{"formula": "Zr5Si3N", "sg": "P63/mcm", "case": "Nb substituting for Zr (8-fold site), 1 in 20", "xc": "HSE06 hybrid DFT", "substitution energy [eV]": -0.2}